Simulation summary

CaMgTe2Se8 (space group I-4, No. 82), at a pressure of 2 GPa by GGA-PBEsol => lattice constant a 6.246 angstrom, lattice parameter c 15.24 angstrom, ρ_calc 5.314 g cm⁻³, average nearest-neighbour interatomic distance 2.680 angstrom, smallest first-neighbour distance of selenium 2.654 angstrom, longest Se bond length in the first coordination shell 3.348 angstrom
ordered Zn0.25Cd0.75Se (space group P-43m, No. 215) by r²SCAN => directional harmonic mean hole mass ⟨1/mh*⟩⁻¹ 0.252 m_e, shear modulus (VRH average) 17.92 GPa, VRH Young's modulus 48.47 GPa, single-crystal elastic constant C11 68.66 GPa, single-crystal elastic constant C12 47.61 GPa
ordered Ta0.2Nb0.8C (space group R-3m, No. 166), +1.5% (0001) biaxial strain by LDA (VWN) (remark: doubtful: the k-mesh, or the interpolation on it, may be too coarse) => electronic DOS in a window of about ±0.2 eV centered on the Fermi energy 0.403 states/eV per atom
Sc2CO (space group R-3m, No. 166), -0.8% (0001) biaxial strain by LDA => electronic DOS in a window of about ±0.2 eV centered on the Fermi energy 0.094 states/eV per atom
Na6NAs (space group P-6m2, No. 187) by PET-MAD-S 1.6 (machine-learned potential) => volume 20.5 Å3/atom
Nb3TiO8 (space group Cmmm, No. 65) by GGA-PBE => electronic DOS in a window of about ±0.4 eV centered on the Fermi energy 0.519 states/eV per atom, shear modulus (VRH average) 95.97 GPa, VRH Young's modulus 252.6 GPa
InBN2 (space group R-3m) by HSE06@PBE => calculated minimum vertical band gap 1.646 eV
GaAl2AsSb2 (space group P3m1, No. 156), -0.75% (0001) biaxial strain by B3PW91 => calculated E_gap 1.11 eV
Pb2RuNbO6 (space group P4/mmm, No. 123), -2% (001) biaxial strain by MACE-MPA-0 (machine-learned potential) => energy relative to the unstrained structure 9.271 meV atom⁻¹, mean biaxial stress (tension positive) -5.720 GPa
CaVAsO6 (space group Cm, No. 8) by r²SCAN => volume 14.3 Å3/atom
ZnSnSSe (space group P3m1) by LDA => single-crystal elastic constant C13 15.80 GPa, single-crystal elastic constant C33 34.93 GPa, single-crystal elastic constant C44 14.24 GPa, Voigt-Reuss-Hill Poisson ratio ν_VRH 0.253, aggregate compressional wave velocity VP 3.468 km/s, transverse sound velocity vt of the polycrystalline aggregate 1.995 km/s
rock-salt LaO by rSCAN => electronic DOS in a window of about ±0.2 eV centered on the Fermi energy 0.496 states/eV per atom
D023 HfAl3, -2% uniaxial strain parallel to [001] by PET-OMat-S (machine-learned potential) => energy relative to the unstrained structure 3.314 meV atom⁻¹, uniaxial stress σ (positive in tension) -2.973 GPa
corundum-type Ti2O3 (space group R-3c, No. 167), +1% (10-10) biaxial strain by GGA-PBEsol => lattice parameter c 14.02 angstrom, ρ_calc 4.637 g cm⁻³, average nearest-neighbour interatomic distance 2.004 angstrom, smallest first-neighbour distance of titanium 2.003 angstrom, longest Ti bond length in the first coordination shell 2.065 angstrom, strain perpendicular to the (10-10) plane -1.001 %; vs expt.: unstrained Ti2O3 (R-3c): density 4.486 g/cm³ (298 K); unstrained Ti2O3 (corundum type, R-3c): a = 5.148, c = 13.63 Å
WGe2 (space group P6222) by r²SCAN => ρ_calc 12.09 g cm⁻³, average nearest-neighbour interatomic distance 2.649 angstrom, lattice constant a 4.809 angstrom, lattice parameter c 6.772 angstrom, average of the 10 shortest interatomic distances from the Ge site 2.725 angstrom; vs expt.: WGe2 (MoSi2 type, I4/mmm): density 12.1 g/cm³ (X-ray density, Ge-rich limit of homogeneity range, X-ray powder diffraction)
ordered Ba0.5Sr0.5TiO3 (space group Fm-3m, No. 225), +0.75% (111) biaxial strain by GGA-PBEsol => lattice constant a 7.913 angstrom, ρ_calc 5.587 g cm⁻³, average nearest-neighbour interatomic distance 2.140 angstrom, smallest first-neighbour distance of strontium 2.787 angstrom, longest Sr bond length in the first coordination shell 2.809 angstrom, strain perpendicular to the (111) plane -0.440 %
LuNi2Si2 (space group I4/mmm) by rSCAN => electronic DOS in a window of about ±0.2 eV centered on the Fermi energy 0.569 states/eV per atom
IrRh2Co3 (space group Cm), +6.75% shear strain between [010] and [001] by GGA-PBEsol => calculated E_gap 0.00 eV
NbSi2 (space group P6/mmm) by r2SCAN+rVV10 (remark: doubtful: it includes the strain energy of another functional's geometry) => ΔHf -0.03 eV per atom; vs expt.: NbSi2 (P6222): formation enthalpy -32.1 kcal/mol (298 K)
Fe2CoNi (space group Pmmm), +2% biaxial strain in the (001) plane, other dimensions held by LDA (remark: doubtful) => energy relative to the unstrained structure 13.53 meV atom⁻¹
Al3PAs2 (space group P3m1, No. 156) by PBE+D3(BJ) => conduction-band effective mass 0.32 m_e
CuGe2SnO5 (space group P3m1, No. 156) by LDA => net magnetic moment μ 0.03 μB per atom
ordered SnSe0.5Te0.5 (space group Amm2, No. 38), -3% (001) biaxial strain by PBE0 (remark: doubtful: the run may have ended in a false, metastable or unconverged electronic or spin state) => calculated E_gap 0.00 eV
Nd2CuO4 (space group I4/mmm, No. 139), -0.75% uniaxial strain parallel to [001] by MACE-MPA-0 (machine-learned potential) => energy relative to the unstrained structure 0.472 meV atom⁻¹, uniaxial stress σ (positive in tension) -1.442 GPa
ordered Sn0.25Ge0.5Si0.25O2 (space group P2/m, No. 10), +1% (001) biaxial strain, out-of-plane dimension fixed by GGA-PBEsol => ε(0) 13.9
CaGeCS (space group Pmm2) by GGA-PBEsol => ΔHf -0.09 eV per atom
CuBiSe2 (space group Pmmn) by PBE+D3 (remark: doubtful: it includes the strain energy of another functional's geometry) => ΔHf -0.18 eV per atom; vs expt.: CuBiSe2 (phase not stated): formation enthalpy -105.9 kJ/mol (298 K, EMF)
CdPbSi2O7 (space group C2, No. 5) by MACE-MPA-0 (machine-learned potential) => shear modulus (VRH average) 48.40 GPa, VRH Young's modulus 127.8 GPa
ordered Ta0.5Nb0.5OS (space group Cm, No. 8), +1.6% (100) biaxial strain by PBE+D3(BJ) => volume 16.2 Å3/atom
BaSrSnTiO6 (space group Pmmm) by MACE-MPA-0 (machine-learned potential) => volume 13.4 Å3/atom
MgNiZn (space group Imma, No. 74), -2.25% uniaxial strain parallel to [100] by SevenNet-l3i5 (machine-learned potential) => volume 14.5 Å3/atom
ordered Cd0.5Zn0.5S (space group Ima2, No. 46), -3% (100) biaxial strain by GGA-PBE => volume 22.3 Å3/atom